Computed values

Task: estimate the hybrid DFT (HSE06) result for oxygen vacancy near the a-SiO$_{2}$/a-InGaZnO$_{4}$ interface (model 2) (d$_{int}$ = 5.7 Å (in a-SiO$_{2}$, from interface #1)) (remark: one site in one model; shallow levels aren't counted).
Answer: thermodynamically stable charge state with E$_{F}$ at the valence band maximum of amorphous InGaZnO$_{4}$ 2 e and equilibrium defect charge in the n-type limit, E$_{F}$ = E$_{C}$ of amorphous InGaZnO$_{4}$ 0.00 e

Task: estimate the RPBE//rev-vdW-DF2 result for decomposition of adsorbed CCHCHCHCHCO to adsorbed CHCHCHCHC and adsorbed CO on the Rh(111) surface (remark: not checked against measurements).
Answer: energy change of the surface reaction, each species adsorbed on its own -0.84 eV

Task: estimate the PBEsol+SOC + Landauer transport result for the N-terminated rock-salt TaN(111) / C54 TiSi2(001) junction (listed from the bottom up, matched at 7:3 surface cells, strained by up to 0.3%, each crystal's close-packed rows turned from the last one's by 18°, with a the shortest axis and c the longest) (remark: the same calculation in r2SCAN missed its lab check on sharp joins of pure metals; an idealized interface).
Answer: Sharvin-corrected specific resistance 3.35 fΩ m², ⟨R⟩ for electrons incident from the bottom TaN 86.2 %, mean backscattering probability for electrons from the upper TiSi$_{2}$ 59.6 % and Landauer conductance per unit cross-sectional area 0.2177 ×10¹⁵ S/m²

Q: What does DFT (PBEsol) give for polar orthorhombic (Pca21) ZrO$_{2}$ with Ca on 3.12% of the cation sites and compensating vacancies on 1.56% of the O sites (film orientation (001), biaxial strain -2%, alloy model: one Zr$_{31}$CaO$_{63}$ SQS, domain state: single, tensor axes: 1 = long axis, 3 = P direction from the fluorite reference) (remark: not checked against measurements)?
A: The stiffness coefficient C11 is 408 GPa, the stiffness coefficient C22 is 366 GPa, the stiffness coefficient C33 is 389 GPa, the stiffness coefficient C23 is 143 GPa, the stiffness coefficient C13 is 137 GPa and the stiffness coefficient C12 is 191 GPa.